compound	space group	theory	principal EFG component Vzz at the Cs site [×10²¹ V/m²]	EFG asymmetry parameter η at the Cs site	modulus of the cesium nuclear quadrupole coupling e²Qq/h [MHz]	highest zero-field quadrupole resonance frequency of the Cs nuclei [MHz]	principal EFG component Vzz at the Be site [×10²¹ V/m²]	EFG asymmetry parameter η at the Be site
ScBeCsTe3	Cmcm	r2SCAN+rVV10	5.79	0.67	0.480	0.098	-0.178	0.96